Calculated properties

compound	symmetry	case	method	total magnetic moment in charge state 0 [Bohr magnetons]
α-Al2O3	R-3c	complex of a H interstitial defect and substitutional C on the O site	HSE	1